| crystal | case | theory | remark | shortest O–Zr bond length [Å] | maximum bond distance r_max(O–Zr) [Å] | length of the O-Si bond to the adsorbed species [Å] |
|---|---|---|---|---|---|---|
| hydroxylated m-ZrO2(-111) slab with 4.5 bridge-bonded OH per nm² of surface | surface O atom (bonded to 3 Zr, and to Si of the adsorbate; 1.1 Å below the adsorbate-free surface's top heavy atom) beside intact adsorbed SiH2(NHtBu)2, areal coverage of 0.75 per square nanometer | r²SCAN+rVV10 | a bond of the surface opens | 2.18 | 2.46 | 1.71 |